First-principles data

formula, space group, theory, result, observed
tetragonal calcium superoxide, P4/mmm, r²SCAN, formation energy -1.2 eV/atom, -
VBr2, P312, r2SCAN+U, density 4.52 g/cm³; energy above competing phases 72 meV/atom, VBr2 (P-3m1): density = 4.58 g/cm³ (298 K)